Crystal, Space group, Functional, Remark, Largest atomic moment [μB], Magnetisation [T], Lead of parallel spins over the best other order [meV per magnetic atom]
Pt2Ac5O12, "C2/m, no. 12", DFT (r2SCAN), the magnetic order is undecided, 0.17, 0.04, 0.0